Formula  Space group  Theory  Result
BaIrO6Ti  P312  r²SCAN  field gradient Vzz (Ba) -12.0 ×10²¹ V/m²; field gradient's asymmetry (Ba) 0.03; quadrupole coupling size (Ba) 68.4 MHz; highest NQR line (Ba) 34.2 MHz; field gradient Vzz (Ti) 0.78 ×10²¹ V/m²; field gradient's asymmetry (Ti) 0.04
BaCeCl4  C2/c  r²SCAN+U  electrons per atom (filled shells, Cl 3p) 5.6; band centre from the valence band top (filled shells, Cl 3p) -6.10 eV
Sb5U3Zr  P6_3/mcm  r²SCAN+rVV10  formation energy -0.7 eV per atom
CaGa3LaS7  P2_1  r²SCAN  shear modulus 22.6 GPa; Young's modulus 59.4 GPa; Poisson ratio 0.31; density 3.54 g/cm³; hydrostatic bulk modulus 52.6 GPa; universal anisotropy index 0.64
F3OPd2  Pm  r²SCAN  formation energy -1.1 eV per atom
Ta2W  I4/mmm  r²SCAN  calculated band gap 0.0 eV
AgAu3La2  Imm2  r²SCAN  plasma frequency 3.56 eV; rms Fermi velocity 4.98 ×10⁵ m/s; resistivity times mean free path 20.7 ×10⁻¹⁶ Ω m²; lowest plasma frequency 3.17 eV; highest plasma frequency 3.82 eV; resistivity times mean free path along best axis 19.1 ×10⁻¹⁶ Ω m²
Ca3O6U  P2_1/c  r²SCAN  nearest neighbours (U–O) 2.06 Å; nearest neighbours (Ca–O) 2.28 Å